BaHg₂Tl₂ (P4₂/mnm, No. 136), r2SCAN lattice parameters and atomic positions by LAK -> ⟨vF⟩ 4.79 ×10⁵ m/s